| Compound | Symmetry | Method | CBM effective mass [mₑ] |
|---|---|---|---|
| CdHgZn2Te4 | R3m | vdW-DF-C09 | 0.04 |